Relaxed structures from a DFT study of Mg on Ga's site next to N on O's site in Ga2O3 (C2/m); on the O site with 3 Ga at 1.84 to 1.94 Å and the Ga site with 6 O at 1.94 to 2.07 Å

They can include metastable forms, forms that only their symmetry keeps from distorting, and reference structures, such as a clean host or a free molecule. Many lattices were held, and may come from another functional. Learned potentials proposed many of the starting structures, and made any amorphous part.

A supercell with the defect (67 Ga, 1 Mg, 1 N and 101 O atoms), relaxed in r2SCAN:
170
Lattice="-3.3507 -4.5598 -11.2842 -1.3888 -12.1593 5.641 -10.8679 6.0797 -5.6454" pbc="T T T"
Ga -13.523 1.515 -15.274
O -13.033 -4.575 -13.487
O -13.042 -1.525 -13.501
O -13.058 1.511 -13.502
Ga -10.191 -3.044 -12.959
Ga -10.183 -0.01 -12.96
O -9.187 -4.56 -12.672
O -9.188 -1.531 -12.669
Ga -13.391 -6.091 -12.319
Ga -13.39 -3.048 -12.334
Ga -13.408 -0.008 -12.338
O -5.385 -4.561 -11.652
O -11.524 -0.004 -11.654
O -11.509 -6.095 -11.619
O -11.518 -3.044 -11.646
O -13.553 -7.609 -10.907
O -7.441 -6.08 -10.933
O -13.55 -4.585 -10.911
O -7.444 -3.047 -10.93
O -13.569 -1.524 -10.936
Ga -11.686 -1.525 -10.25
Ga -11.697 1.513 -10.254
Ga -11.679 -10.63 -10.225
Ga -11.67 -7.602 -10.215
Ga -5.554 -6.084 -10.236
Ga -11.675 -4.571 -10.214
Ga -5.55 -3.037 -10.246
O -9.774 -7.606 -9.857
O -3.638 -6.085 -9.943
O -9.775 -4.556 -9.94
O -9.782 -1.526 -9.923
O -9.78 1.513 -9.946
Ga -8.767 -9.136 -9.612
Ga -8.771 -6.072 -9.612
Ga -8.781 -3.044 -9.623
Ga -8.78 -0.013 -9.643
O -12.056 -12.157 -9.094
O -5.886 -7.603 -9.074
O -5.893 -4.558 -9.095
O -12.043 -3.04 -9.08
O -5.907 -1.519 -9.088
O -12.041 0.004 -9.09
O -11.935 3.078 -9.102
O -11.986 -9.103 -9.024
O -11.981 -6.103 -9.015
O -8.309 -12.183 -7.854
O -8.302 -9.169 -7.869
O -8.304 -6.036 -7.869
O -8.312 -3.023 -7.851
O -8.324 0.009 -7.863
Ga -5.436 -13.68 -7.3
Ga -5.42 -10.652 -7.308
Ga -5.423 -7.611 -7.29
Ga -5.447 -4.567 -7.316
Ga -11.571 -3.035 -7.306
Ga -5.461 -1.517 -7.311
Ga -11.578 0 -7.313
Ga -11.565 3.045 -7.301
Ga -11.566 -9.124 -7.23
Ga -11.569 -6.078 -7.222
O -4.423 -12.173 -7.013
O -10.575 -10.661 -7.009
O -4.418 -9.136 -7.022
O -4.434 -6.077 -7.03
O -10.576 -4.544 -6.998
O -4.463 -3.037 -7.024
O -10.579 -1.513 -7.019
O -10.582 1.519 -7.025
O -10.562 4.563 -7.048
Ga -8.666 -13.685 -6.686
Ga -8.639 -10.636 -6.713
Mg -8.567 -7.603 -6.654
Ga -8.646 -4.572 -6.709
Ga -2.576 -3.057 -6.708
Ga -8.673 -1.517 -6.691
Ga -8.68 1.524 -6.712
N -10.681 -7.601 -6.441
O -6.772 -13.692 -6.002
O -6.741 -10.677 -6.005
O -12.983 -9.149 -5.999
O -12.983 -6.048 -5.99
O -6.754 -4.532 -6
O -6.787 -1.503 -6
O -6.802 1.544 -6.028
O -6.677 -7.604 -5.94
O -8.825 -12.181 -5.292
O -8.749 -9.213 -5.271
O -8.753 -5.995 -5.265
O -2.72 -4.562 -5.278
O -8.831 -3.022 -5.287
O -2.767 -1.515 -5.282
O -8.843 0.007 -5.294
O -8.843 3.045 -5.315
O -11.019 -7.601 -4.905
Ga -13.184 -7.601 -4.669
Ga -6.937 -12.156 -4.606
Ga -6.904 -9.116 -4.608
Ga -6.911 -6.086 -4.6
Ga -6.958 -3.046 -4.598
Ga -6.972 0.003 -4.603
Ga -6.956 3.045 -4.616
O -5.03 -15.201 -4.278
O -5.026 -12.167 -4.268
O -5.008 -9.125 -4.254
O -11.167 -4.556 -4.291
O -5.055 -3.039 -4.263
O -11.165 -1.521 -4.273
O -5.069 0.019 -4.273
O -11.158 1.516 -4.282
O -5.018 -6.076 -4.248
Ga -10.093 -9.185 -4.057
Ga -4.037 -13.684 -3.972
Ga -4.031 -10.649 -3.975
Ga -4.026 -7.598 -3.974
Ga -10.093 -6.017 -4.046
Ga -4.047 -4.549 -3.971
Ga -10.165 -3.033 -3.985
Ga -4.098 -1.508 -3.969
Ga -10.169 -0.003 -3.976
Ga -10.167 3.035 -3.988
O -7.319 1.529 -3.451
O -7.272 -10.642 -3.439
O -7.302 -7.603 -3.429
O -7.281 -4.558 -3.423
O -7.304 -1.519 -3.434
O -9.78 -9.085 -2.27
O -9.768 -6.11 -2.257
O -3.59 -13.679 -2.193
O -3.581 -10.634 -2.197
O -3.559 -7.594 -2.198
O -3.552 -4.543 -2.204
O -9.693 -3.053 -2.206
O -3.568 -1.517 -2.213
O -3.564 1.511 -2.209
Ga -6.83 -10.628 -1.667
Ga -6.821 -7.592 -1.666
Ga -6.819 -4.557 -1.652
Ga -6.834 -1.521 -1.658
O -5.856 -12.156 -1.363
O -5.832 -9.113 -1.359
O -5.821 -6.076 -1.37
O -11.957 -4.56 -1.372
O -5.834 -3.034 -1.345
Ga -3.966 -12.145 -1.056
Ga -3.928 -9.111 -1.039
Ga -10.057 -7.598 -1.05
Ga -3.918 -6.072 -1.044
Ga -10.054 -4.563 -1.048
Ga -3.923 -3.034 -1.036
Ga -3.928 -0.002 -1.043
O -2.042 -9.119 -0.354
O -8.181 -7.597 -0.383
O -2.036 -6.077 -0.357
O -8.171 -4.574 -0.355
O -2.033 -3.034 -0.36
O -10.214 -6.068 0.349
O -4.114 -10.628 0.376
O -4.091 -7.598 0.363
O -4.087 -4.556 0.354
Ga -2.22 -10.635 1.043
Ga -2.205 -7.603 1.045
Ga -2.204 -4.563 1.053
O -6.429 -6.088 1.342
O -6.446 -9.111 1.367
Ga -5.456 -10.628 1.668
Ga -5.434 -7.6 1.661
O -2.455 -12.199 2.186
O -2.551 -9.127 2.209
O -2.539 -6.089 2.202
Ga -2.083 -12.158 3.985
